Calculated properties

LaCo2As2(101) slab (I4/mmm, No. 139), 3.7 Å film
functional: DFT-PBEsol
E_vac − EF: 4.6 eV

MnAuAg (I4mm), (110) surface, 4.7 Å film
functional: HSEsol
E_vac − EF: 4.4 eV